Crystal & Symmetry & Case & Theory & Remark & Average DOS within approximately ±0.2 eV of the Fermi level [states/eV per atom] \\
\hline
ZrIr₃ & - & film, in (111) orientation,, t ≈ 9 Å, outermost Ir atoms replaced with Cd & PBEsol & - & 0.529 \\
fcc metallic silver & - & (001) surface, slab thickness = 8.0 Å & PBEsol & - & 0.263 \\
ScAu₃ & P6₃/mmc & (0001) surface, slab thickness = 12.0 Å & PBE & doubtful & 0.664 \\
cadmium tin diarsenide & R-3m & (11-20) surface, slab thickness = 6.0 Å & r²SCAN & - & 0.792 \\
orthorhombic NiGe & Pnma & - & LDA & - & 0.327 \\
Si₃CGe₂ & P3m1 & (11-20) surface, slab thickness = 7.3 Å & LDA & - & 0.229 \\
Ru₂Pt & Immm & (001) surface, slab thickness = 4.1 Å & r2SCAN+D3(BJ)-ATM & - & 1.656 \\
copper & - & film, in (001) orientation,, ca. 7 Å thick & PBE+D3(BJ) & - & 0.349 \\